First-principles data

Q: What does DFT (PBE) give for the (010) La4S5O surface (Cm, No. 8) (thickness t = 6.4 Å)?
A: The surface energy is 0.7 J/m2.

Task: estimate the r2SCAN meta-GGA result for the (100) surface of TiFeB2 (Pmn21) (4.5 Å film) (remark: not the ground state).
Answer: density of states within about 0.2 eV of the Fermi level 0.512 states/eV per atom, spin polarisation near the Fermi level 17.99 % and largest spin moment on one atom 2.185 μB

Task: estimate the PBE0@PBE result for the (100) TeSe5 surface (C2, No. 5) (thickness t = 15.8 Å) (remark: doubtful: the step to a band edge, which was taken from another method's bands, may not hold here).
Answer: ionization energy 6.1 eV

Q: What does PW91 give for the (010) surface of Si2N2O (Cmc21) (8.3 Å film)?
A: The calculated smallest direct gap is 3.096 eV.